DFT results

Q: What does hybrid DFT (HSE06) give for Mo1 O12 Sr2 Ta2 Ti1 (space group P3)?
A: The static dielectric constant is 19.3.